DFT (PBEsol) run on Mn3PtNi4 in Cmmm finished: average DOS within approximately ±0.4 eV of the Fermi level = 1.056 states/eV per atom, degree of spin polarisation around EF = 29.73 %, shear modulus (VRH average) = 78.48 GPa, Young's modulus (Voigt–Reuss–Hill average) = 207.0 GPa, largest single-site spin moment (m_max) = 3.344 μB, polycrystalline Poisson's ratio ν (Hill average) = 0.319